Computed values

LAK on r2SCAN geometries predicts that an In atom (neighbours O at 2.05, 2.07, 2.13, 2.30, 2.39 and 2.51 Å; nearest metal Zn at 2.94 Å; 2.57 Å from the defect) at an O vacancy (charge +2; the missing O was bonded to 3 In; nearest metals In at 2.3 Å, In at 2.6 Å, In at 2.7 Å, Ga at 2.8 Å and Ga at 3.1 Å) in a-InGaZnO4 (cooling rate 3 K/ps) (remark: such values missed their lab check, which had only other elements; a learned potential made the glass; the sign means little, as η is near 1) has a ¹¹⁵In quadrupolar coupling constant C_Q of 351 MHz and an electric field gradient asymmetry parameter of 0.95.
HSE06-D3(BJ)//r2SCAN+rVV10 predicts that the reaction O-Zr(NMe2)3* + NH3 → O-Zr(NH2)(NMe2)2* + HNMe2 (co-reactant's ligand exchange; following O-H* + Zr(NMe2)4 → O-Zr(NMe2)3* + HNMe2; the grafted Zr is bonded to one O and one OH of the surface) on hydroxylated (101) surface of α-cristobalite SiO2, 4.9 OH nm⁻², all single silanols (1.63 nm² cell) (remark: not checked against measurements; other bonds change too) has a reaction energy with both reactants and products at infinite separation of -0.97 eV, a reaction energy to the adsorbed product state, referenced to the separated reactants, before desorption of -1.78 eV and a desorption energy of the gas-phase product of 0.81 eV.